A nearest-neighbor Si(Ge)–v(Ge) pair in diamond-cubic Ge (space group Fd-3m) (net spin moment: 1 μB for charge -1, 2 μB for charge -2) was studied in DD-r²SCAN (remark: the spin is unsure; the pair isn't bound at some charges), where its double acceptor level (-/2-) above Ev equals 0.35 eV and its double acceptor level (-/2-) below Ec equals 0.36 eV.